According to r²SCAN, NaInW2O8 [P2/c] has an aa component of the lattice thermal conductivity tensor at 300 K (BTE with r2SCAN force constants) of 1.83 W/(m K), a lattice contribution to the thermal conductivity along b at 300 K (Boltzmann transport, r2SCAN meta-GGA) of 2.68 W/(m K), a phonon thermal conductivity along the c axis at 300 K from r2SCAN Boltzmann transport calculations of 5.45 W/(m K), a Λ50 at 300 K (phonon BTE, r2SCAN) of 18.6 nm, a r2SCAN-BTE orientationally averaged lattice thermal conductivity at 300 K in the isotopically pure limit of 3.33 W/(m K) and a four-phonon scattering fraction for heat-carrying modes at 300 K from the Boltzmann transport equation with r2SCAN of 4.6 %.
According to HSE06 with spin-orbit coupling where it matters, at 300 K, Ga2SiTe [I-42d] has a conduction-band DOS effective mass from HSE06 of 0.92 m_e.